DFT (r2SCAN) predicts that SrReF<sub>6</sub> (space group Fm-3m) has a crystal density of 3.87 g/cc, an energy relative to competing phases of -43 meV/atom and a cohesive energy of 4.88 eV atom⁻¹.
r2SCAN+rVV10 gives Mg3FeO4(OH) (space group P-3m1) a crystal density of 3.64 g/cc, an energy relative to competing phases of 56 meV/atom and a cohesive energy of 5.07 eV atom⁻¹.
r2SCAN+rVV10 predicts that K<sub>2</sub>Na<sub>2</sub>SiSe<sub>4</sub> (space group Ibam) has a crystal density of 2.92 g/cc and a cohesive energy of 3.36 eV atom⁻¹.
rev-vdW-DF2 gives Na<sub>2</sub>TiS<sub>3</sub> (space group C2/m) a crystal density of 2.72 g/cc and an energy relative to competing phases of -38 meV/atom.
DFT (r2SCAN) predicts that CoThN (space group P4/nmm) has a crystal density of 10.58 g/cc, an energy relative to competing phases of 177 meV/atom, a cohesive energy of 6.13 eV atom⁻¹ and a total DOS at the Fermi energy of 0.25 per eV per atom.
r2SCAN+rVV10 predicts that Li<sub>7</sub>N<sub>2</sub>Br (space group R-3m) has a crystal density of 2.09 g/cc, an energy relative to competing phases of 5 meV/atom and a cohesive energy of 2.96 eV atom⁻¹.
r2SCAN+U gives MnSO4 (space group I41/amd) a crystal density of 3.76 g/cc. In experiments on MnSO4 (α, Cmcm), the density is 3.47 g/cm³ (X-ray density, from lattice constants).
DFT-PBE gives Cu<sub>3</sub>Co<sub>4</sub>O<sub>12</sub> (space group Im-3) a crystal density of 5.72 g/cc, an energy relative to competing phases of 89 meV/atom, a cohesive energy of 4.27 eV atom⁻¹ and a total DOS at the Fermi energy of 0.70 per eV per atom.
r2SCAN+rVV10 gives TlCrSnS<sub>4</sub> (space group Pm) a crystal density of 4.93 g/cc, an energy relative to competing phases of -11 meV/atom and a cohesive energy of 3.86 eV atom⁻¹.
DFT-PBEsol predicts that RbLuCdF6 (space group P-3) has a crystal density of 6.30 g/cc.
r2SCAN+U predicts that high-temperature V3O5 (space group C2/c) has a crystal density of 4.72 g/cc and a total DOS at the Fermi energy of 0.12 per eV per atom. As measured, V3O5 (low-temperature phase, P2/c) has a density of 4.72 g/cm³ (298 K, calculated from X-ray cell).
DFT (r2SCAN) predicts that Sr<sub>2</sub>CO<sub>4</sub> (space group Pnma) has a crystal density of 4.96 g/cc, an energy relative to competing phases of 60 meV/atom and a cohesive energy of 5.77 eV atom⁻¹.
r2SCAN+U predicts that Be2VF6 (space group P-1) has a crystal density of 2.87 g/cc and an energy relative to competing phases of 55 meV/atom.
DFT (r2SCAN) gives PuMnH<sub>8</sub> (space group P4/nnc) a crystal density of 7.22 g/cc, an energy relative to competing phases of 84 meV/atom and a cohesive energy of 2.68 eV atom⁻¹.
r2SCAN+rVV10 predicts that Cs<sub>2</sub>PtN<sub>2</sub> (space group Immm) has a crystal density of 5.86 g/cc, an energy relative to competing phases of 207 meV/atom and a cohesive energy of 3.54 eV atom⁻¹.
r2SCAN+U predicts that Y<sub>2</sub>CoPa<sub>4</sub>O<sub>14</sub> (space group C2/m) has a crystal density of 8.67 g/cc.
DFT (r2SCAN) gives Lu<sub>4</sub>Zr<sub>3</sub>O<sub>12</sub> (space group P-1) a crystal density of 8.00 g/cc, an energy relative to competing phases of -18 meV/atom and a cohesive energy of 7.43 eV atom⁻¹.
DFT (r2SCAN) gives Cu<sub>4</sub>V<sub>2</sub>O<sub>9</sub> (space group P1) a crystal density of 4.55 g/cc and a cohesive energy of 4.86 eV atom⁻¹.
DFT (r2SCAN) gives chromium(VI) oxide (CrO<sub>3</sub>) (space group Ama2) a crystal density of 2.82 g/cc, an energy relative to competing phases of 38 meV/atom and a cohesive energy of 4.64 eV atom⁻¹. In the lab, CrO3 (Ama2) shows a density of 2.8 g/cm³ and a cohesive energy of 1733.6 kJ/mol (298 K).
DFT-PBEsol gives CaCoSi (space group P4/nmm) a crystal density of 3.90 g/cc and a total DOS at the Fermi energy of 0.63 per eV per atom.
r2SCAN+U gives Cs<sub>13</sub>Fe<sub>4</sub>O<sub>17</sub> (space group P1) a crystal density of 4.58 g/cc and an energy relative to competing phases of 32 meV/atom.
DFT (r2SCAN) gives CuMo<sub>2</sub>O<sub>7</sub> (space group C2/c) a crystal density of 5.24 g/cc, an energy relative to competing phases of 10 meV/atom and a cohesive energy of 5.31 eV atom⁻¹.
DFT (r2SCAN) predicts that Ca<sub>2</sub>ZnAl<sub>3</sub> (space group P6<sub>3</sub>/mmc) has a crystal density of 3.02 g/cc, an energy relative to competing phases of 25 meV/atom, a cohesive energy of 3.06 eV atom⁻¹ and a total DOS at the Fermi energy of 0.59 per eV per atom.
r2SCAN+rVV10 gives cubic rubidium hexaiodostannate a crystal density of 4.58 g/cc and a cohesive energy of 2.54 eV atom⁻¹.
r2SCAN+rVV10 gives ScPdAs (space group F-43m) a crystal density of 6.70 g/cc, an energy relative to competing phases of 89 meV/atom and a cohesive energy of 5.05 eV atom⁻¹.
DFT (r2SCAN) gives Na<sub>2</sub>La<sub>2</sub>HgO<sub>5</sub> (space group R-3m) a crystal density of 5.81 g/cc, an energy relative to competing phases of 44 meV/atom and a cohesive energy of 4.87 eV atom⁻¹.
r2SCAN+U gives CoTcO<sub>3</sub> (space group R3c) a crystal density of 6.41 g/cc and an energy relative to competing phases of 14 meV/atom.
DFT (r2SCAN) predicts that RbCrCl<sub>3</sub> (space group Pm-3m) has a crystal density of 3.29 g/cc, an energy relative to competing phases of -9 meV/atom, a cohesive energy of 3.42 eV atom⁻¹ and a total DOS at the Fermi energy of 0.18 per eV per atom.
r2SCAN+U+rVV10 gives Cs<sub>3</sub>FeCl<sub>5</sub> (space group Cmcm) a crystal density of 3.80 g/cc and an energy relative to competing phases of 50 meV/atom.
LAK gives LiSiP (space group Cmcm) a crystal density of 2.02 g/cc, an energy relative to competing phases of 89 meV/atom and a total DOS at the Fermi energy of 0.02 per eV per atom.
rev-vdW-DF2 gives HgHCl (space group P4/nmm) a crystal density of 5.48 g/cc and an energy relative to competing phases of 130 meV/atom.
DFT (r2SCAN) gives NiBe<sub>2</sub> (space group Pnma) a crystal density of 5.03 g/cc, an energy relative to competing phases of 2 meV/atom, a cohesive energy of 4.44 eV atom⁻¹ and a total DOS at the Fermi energy of 0.28 per eV per atom.